bare Cu(111) versus amorphous SiO2 with 4.1 OH per nm², initial uptake of bis(cyclopentadienyl)cobalt after the inhibitor aniline (100 Pa; a layer with a one-molecule gap in each cell wherever it stays), precursor at 10 Pa; transition-state theory on rev-vdW-DF2//r2SCAN+rVV10 (no better than guessing on published processes) (remark: this method missed its lab check on sticking probabilities; first steps on ideal surfaces, not a film's selectivity; one patch of a glass that a learned potential made; the slab has a lower form; this approach missed its lab check on selectivity; uptake on Cu(111) is rough); log10 of the uptake rate ratio of Cu(111) to SiO2 at 150 °C: 6.7; log10 of the uptake rate ratio of Cu(111) to SiO2 at 250 °C: 4.2; log10 of the uptake rate ratio of Cu(111) to SiO2 at 350 °C: 2.6